First-principles data

An Al atom (in C4H10AlO4; bonded to O and C, and to 2 O of the surface) of the adsorbed product of the step O-AlMe(OiPr)* + O3 → O-Al(OiPr)(CH2-OOOH)* (earlier: AlMe2(OiPr) monomer binds at O-H and loses Me as CH4) on α-cristobalite SiO2(101) with 4.9 single silanols per nm² (coverage 0.61 per nm²) was studied in r2SCAN+rVV10 (remark: the product may have lower forms), where its bond length Al-O equals 1.73 Å, its bond length Al-C equals 1.99 Å, its shortest bond length Al-O (to the surface) equals 1.72 Å, its longest bond length Al-O (to the surface) equals 1.89 Å and its height above the adsorbate-free surface's top heavy atom equals 0.8 Å.
A Zn atom (bonded to 4 O; 3.30 Å from the defect) at an O vacancy holding one H (charge -1; as H on metal; the missing O was bonded to 2 Ga and 2 Zn; nearest metals Zn at 1.3 Å, Zn at 1.6 Å, Ga at 2.3 Å, In at 2.8 Å and Ga at 3.2 Å) in amorphous InGaZnO4 (cooled at 3 K/ps) was studied in DFT-r2SCAN (remark: not checked against measurements; a learned potential made the glass; it may ionize in a larger cell; metals trap two of the electrons, and in HSE06 such forms are almost never as stable as charge +1; without the cell's charged background, about 0.2 eV higher per unit of positive charge; with the core hole its sign may differ), where its initial-state Zn 1s binding-energy shift (relative to its element's mean in the defect-free film) equals -0.31 eV and its initial-state Zn 1s binding-energy shift (relative to the same atom without the defect) equals -0.62 eV.